Calculated properties

Crystal	Symmetry	Case	Theory	Average volume per atom [Å³ per atom]
HfS4Sn	P-3m1	(1,1) superlattice	rVV10	23
CaO4Sn3	P-62c	-	PBEsol	17
TiSiC2	R3m	-	r2SCAN	12
BaLaGa2O6	Fm-3m	-	OFR2	12
Al5Rh4Ru	P4/m	-	r2SCAN	13
CdPb4STe4	R-3m	at 4 GPa	SG4	28
InAl3N2As2	P3m1	at 5 GPa	vdW-DF3-opt1	17
CoRhW2	Pmm2	-	PET-OMat-S (machine-learned potential)	14